First-principles data

MACE-MPA-0 (machine-learned potential) predicts that Ca$_2$Rh$_2$Zn (C2/c) has a B$_0$ of 59 GPa.
r2SCAN meta-GGA gives the (010) surface plane of Rb$_2$SrSn$_2$Se$_4$ (C2/m) (8.4-Å-thick slab) an ionization potential (IP) of 4.26 eV.
r2SCAN meta-GGA predicts that a neutral Co vacancy in TiCoPtGa (R3m) (32-atom cell) has a spin polarisation near the Fermi level of 17.42 %, a cell spin magnetic moment of 1.071 μB and a maximum site-projected spin moment of 1.740 μB.
DFT-LDA gives an isolated sheet of InGaSTe (R3m) (1 layer thick) (remark: doubtful: it includes the strain energy of another functional's geometry) a ΔH$_f$ of -0.40 eV atom⁻¹.
PET-MAD-S 1.6 (machine-learned potential) gives the (100) surface plane of SrIn$_2$I$_4$ (C2/m) (6.1-Å-thick slab) a surface formation energy of 0.05 J/m^2.
r2SCAN meta-GGA gives Ni$_\text{Si}$ in orthorhombic copper zinc silicon selenide (1 of 4 replaced) an a of 7.733 angstrom, a b-axis lattice constant of 6.754 angstrom, a c of 6.453 angstrom, an average distance from the impurity site to the 4 nearest atoms of 2.325 angstrom and a volumetric strain based on volume per atom of -0.289 %.
DFT (PBEsol) gives Sc$_2$TiRu$_3$Si$_3$ (Amm2) a lowest zone-center optical phonon frequency (negative if imaginary) of 150.0 cm^-1.
DFT (PBEsol) gives Nb$_3$WC$_4$ (R-3m) a V/N of 10.8 Å^3/atom.